Simulation summary

[r2SCAN with semicore states] a-InGaZnO4 (low density, 5.24 g/cc), Ga atom (bonded to 4 O at 1.81 to 1.88 Å), defect-free, quenched sample 5 (remark: such values missed their lab check; a learned potential made the glass): ⁷¹Ga quadrupole coupling C_Q (eQV_zz/h) = -13.4 MHz